Computed values

Compound & Space group & Case & Functional & Remark & Result \\
\hline
Y2Si2O7 in non-crystalline form & - & reaction Si-O + NH3 → Si-NH2 + H-O of one molecule with one Si-O bond, representative scissile bond of 1.67 Å, attacked Si center 4-fold coordinated by O, departing O 2-fold by Si with a bond angle of 123° & PBE0-D3(BJ) on r2SCAN+rVV10 geometries & the same calculation in r2SCAN+rVV10 missed its lab check on reaction energies; a learned potential made the glass; other bonds change too; the search is unsure in glasses with a metal & E(product) − E(empty glass) − E(free molecule) 1.11 eV \\
ZrHfO4 & Pc, No. 7 & W-H pair (W_Hf–H_i), μ_tot(q = +2) = 1 μB, μ_tot(q = +1) = 2 μB, q = +1 in a metastable atomic configuration & HISS & the pair isn't bound at some charges; the host also self-traps holes; such values missed their lab check & luminescence band width at 0 K for capture of a hole by the defect with charge +1 0.57 eV \\
vapor-phase conversion of GaF3 to Ga(CH3C(O)O)F2 by protonolysis with CH3C(O)OH (byproduct HF) & - & - & PBE0-D3(BJ)//ωB97X-D3(BJ) & - & enthalpy change from reactants to products at 298 K -59.9 kJ mol⁻¹ \\
diffusion of Hf along the coincidence interface between Ir(111) and Ti-terminated TiN(111) & - & 16:13 coincidence cell, rotation angle 13.9°, TiN strained by 0.8% and 0.8% & r2SCAN & this method missed its lab check; an idealized interface; metastable, as the host can rebuild around the defect & ΔE for moving the solute from its most stable bulk Ir site to the segregation site (negative = downhill) 0.05 eV \\
wurtzite Al0.67Sc0.33N(0001) thin-film capacitor with its top and bottom Mo(110) electrodes shorted together & - & 8 cation planes thick, ordered alloy with zigzag chains of the rarer cation, bcc Mo strained to fit the film, abrupt single-domain model, with Sc in place of all the outermost cations at its top interface, at the top electrode & r2SCAN+rVV10 & this method missed its lab check; carriers spilled into the film in r2SCAN+rVV10, so barriers and fields reflect a pinned band edge, not the interface; includes any change in the interface's bonding & electron barrier change ΔΦ_n upon polarization switching (away from the electrode minus toward it) -2.76 eV; effective screening length of the electrodes -0.103 angstrom \\
pristine (0001) facet of β-phase Si3N4 & - & Ru atom (bonded to 7 C, and to N and Si of the surface) of intact adsorbed Ru(EtCp)2, 0.67 nm⁻² coverage & r2SCAN ΔSCF on r2SCAN+rVV10 geometries & its lab check passed, but had no case like this; the surface is metastable, as it has a lower form; partly dissociated, with a bond stretched by over 18%; its calibration, in a metal, may not carry over; less sure for a transition metal in a compound & Ru 3d5/2 BE (vs. E_vac of the adsorbate-free surface, one-point calibration to experiment) 286.48 eV \\
W & Im-3m, No. 229 & randomly placed Nb atoms on W sites, c = 6.0/100 per lattice site & PBEsol & - & minimum interatomic distance r_min for Nb-Nb pairs 2.74 angstrom; d_min(Nb–W) 2.71 angstrom; minimum interatomic distance r_min for W-W pairs 2.68 angstrom \\
baddeleyite (ZrO2) & - & Ge-vacancy pair (GeZr–VO), charge -1, spin 1/2, on the O site with 3 Zr at a mean 2.09 Å, about C1 symmetry, nucleus: O with 3 Zr at 2.07 to 2.13 Å, 2.69 Å from the atom with the most spin & HSE06 & - & atomic p spin population ρ_p (PAW sphere) 0.016 electrons \\